Calculated properties

Q: What does DFT (r2SCAN) give for hexagonal GaSc$_{4}$C$_{2}$S [P-6m2, No. 187]?
A: The scandium 3d occupation number per atom is 1.7, the centre of gravity of the occupied Sc 3d states with respect to the Fermi energy is -2.24 eV, the gallium 4s occupation number per atom is 1.4, the centre of gravity of the occupied Ga 4s states with respect to the Fermi energy is -5.24 eV, the gallium 4p occupation number per atom is 2.2 and the centre of gravity of the occupied Ga 4p states with respect to the Fermi energy is -1.30 eV.

Q: What does DFT (r2SCAN) give for Ti8Mo2Fe [C2/m]?
A: The nearest-neighbour Ti–Fe distance is 2.40 Å and the nearest-neighbour Ti–Mo distance is 2.60 Å.

Task: estimate the DFT (r2SCAN) result for orthorhombic GaAu$_{6}$Cr [Fmmm, No. 69].
Answer: elastic stiffness C44 38.1 GPa, elastic stiffness C55 24.8 GPa and elastic stiffness C66 47.2 GPa

Task: estimate the DFT (r2SCAN) result for orthorhombic Al$_{3}$Cu$_{3}$Ti$_{2}$ [Pmmm, No. 47].
Answer: net spin moment 0.00 Bohr magnetons per atom

Task: estimate the DFT (r2SCAN) result for orthorhombic Cu$_{5}$Sr$_{2}$Si$_{3}$ [Ibam, No. 72].
Answer: theoretical E$_{g}$ 0.00 eV

Task: estimate the r2SCAN+U result for monoclinic Li$_{4}$FeO$_{9}$P$_{2}$ [C2/m, No. 12].
Answer: ⟨V$_{Bader}$⟩(Li) 3.2 Å³, ⟨V$_{Bader}$⟩(Fe) 6.7 Å³, ⟨V$_{Bader}$⟩(P) 2.9 Å³ and ⟨V$_{Bader}$⟩(O) 15.4 Å³

Task: estimate the DFT (r2SCAN) result for orthorhombic RuMo$_{5}$V$_{6}$ [Immm, No. 71].
Answer: elastic stiffness C44 73.0 GPa, elastic stiffness C55 144 GPa and elastic stiffness C66 72.2 GPa

Task: estimate the DFT (r2SCAN) result for triclinic Yb$_{3}$Ge$_{8}$ [P-1, No. 2].
Answer: germanium 4p occupation number per atom 2.6 and centre of gravity of the occupied Ge 4p states with respect to the Fermi energy -3.13 eV

Task: estimate the r2SCAN+rVV10 result for monoclinic ZrPm$_{2}$Cs$_{2}$Se$_{6}$ [C2/m, No. 12].
Answer: electron density-of-states effective mass 0.86 m_0, effective density of states in the conduction band at 300 K 2e+19 cm^-3, energy of the next conduction band above the lowest one 0.26 eV, m$_{h}$* 0.74 m_0, hole DOS effective mass 1.6 m_0 and effective DOS N$_{v}$ (T = 300 K) 5.1e+19 cm^-3

Task: estimate the r2SCAN+rVV10 result for orthorhombic AuNdBaSe$_{2}$S [Cmcm, No. 63] (remark: 4f levels left out).
Answer: energy above hull (E$_{hull}$) 3 meV atom⁻¹, density 7.03 g cm⁻³ and SOC-corrected formation energy -1.792 eV per atom

Task: estimate the r2SCAN+rVV10 shifted to the HSE06 gap result for monoclinic H$_{2}$Cl$_{4}$ [Cm, No. 8].
Answer: direct-transition absorption onset at α = 1 × 10⁴ cm⁻¹ 4.61 eV, theoretical absorption onset energy minus bandgap 0.43 eV, direct-transition absorption onset at α = 10 × 10⁴ cm⁻¹ 5.33 eV, direct absorption coefficient at 589 nm 0.00 per μm and theoretical maximum power conversion efficiency of a 0.5 μm thick solar cell from direct absorption 0.0 %

Task: estimate the DFT (r2SCAN) result for orthorhombic ZnSb$_{2}$O$_{9}$P$_{2}$ [P2$_{1}$2$_{1}$2$_{1}$, No. 19].
Answer: electron density-of-states effective mass 8.9 m_0, effective density of states in the conduction band at 300 K 6.7e+20 cm^-3, energy of the next conduction band above the lowest one 0.00 eV, m$_{h}$* 3.2 m_0, hole DOS effective mass 5.8 m_0 and effective DOS N$_{v}$ (T = 300 K) 3.5e+20 cm^-3

Q: What does r2SCAN+U give for rhombohedral Co$_{3}$MgBiO$_{8}$ [R-3m, No. 166]?
A: The average electron effective mass is 1.10 m_0.

Q: What does DFT (r2SCAN) give for the 119Sn Mössbauer spectrum of TmMgSn [I4/mmm]?
A: The isomeric shift of Sn referred to CaSnO$_{3}$ or SnO$_{2}$ is 1.81 mm/s, the Mössbauer quadrupole splitting of tin is -0.54 mm/s, the V$_{zz}$ at the Sn nucleus is 6.48 ×10²¹ V/m² and the EFG asymmetry parameter η at the Sn site is 0.00.

Task: estimate the DFT (r2SCAN) result for tetragonal Sn$_{3}$Pd$_{4}$Sr$_{2}$As [P-4m2, No. 115].
Answer: cell volume per atom 22.7 Å^3/atom

Task: estimate the DFT (r2SCAN) result for orthorhombic Zr$_{3}$GeN [Cmcm, No. 63].
Answer: ε$_{2}$^inter(3 eV) 12 and ε$_{2}$^inter(5 eV) 8.2